First-principles data

compound	symmetry	functional	formation energy per atom [eV/atom]	observed
ZrTaN3	C2221	r²SCAN	-1.53	-
Fe7CoAlSn	R3m	r²SCAN	-0.05	-
Ti2OSe2	P63/m	HSE06+D3	-1.86	-
HoMnFeSi2	Cccm	r²SCAN	-0.61	-
Be13Si2P6	I-43m	r²SCAN	-0.15	-
GaP3N6	P21	r2SCAN+rVV10	-0.53	-
La2Co2S5	Pnma	HSE06+D3	-1.77	-
Pr2Cd6O8(O2)	C2/m	r²SCAN	-1.71	-
Ni4SeS3	P-6m2	r²SCAN	-0.44	-
MgCoSb2	P-3m1	r2SCAN+rVV10	-0.20	-
Bi2Zn2Mn3In4Te8	Pmm2	r2SCAN+rVV10	-0.37	-
CoPd8Se8	P-4	r²SCAN	-0.30	-
MnTeO3	Pnma	r2SCAN+U	-1.55	-
ZnGeSb2	Pmma	r2SCAN+rVV10	0.00	-
Mg2Al4ZrSiN8	Pm	r²SCAN	-1.50	-
SrTiTeO5	C2/c	r²SCAN	-2.37	-
Zn2MoO5	C2	r²SCAN	-1.76	-
CrP2O7	P21	r2SCAN+U	-2.28	-
Mg2AlNbO6	Pna21	r²SCAN	-3.06	-
WAsO4	P1	r2SCAN+rVV10	-1.88	-
Mg3Rh2Sb4	P-3m1	r2SCAN+rVV10	-0.46	-
TeO3	Im-3	r²SCAN	-0.89	TeO3 (R-3c): formation enthalpy -352 kJ/mol
FeTa3O6F6	R3m	r2SCAN+U+rVV10	-3.04	-
TlRuO4	P21/c	r2SCAN+U	-0.88	-